DFT results

[PET-MAD-S 1.6 (machine-learned potential)] rhombohedral B5P3Sb2 [No. 160]: formation enthalpy = -0.03 eV atom⁻¹
[r2SCAN+D3(BJ)] trigonal NbMoSe3Te [No. 156]: formation enthalpy = -0.74 eV atom⁻¹
[HSE06] YMg2Si2 [C2/m] (remark: doubtful: it includes the strain energy of another functional's geometry): formation enthalpy = -0.40 eV atom⁻¹
[LDA] BaCuAl3 [I4mm] (remark: doubtful: it includes the strain energy of another functional's geometry): formation enthalpy = -0.25 eV atom⁻¹